DFT results

crystal & symmetry & method & maximum ρλ over the transport axes [×10⁻¹⁶ Ω m²] \\
\hline
Ag1 Ga9 Sc2 & P4/mmm, tetragonal & r²SCAN & 14.3 \\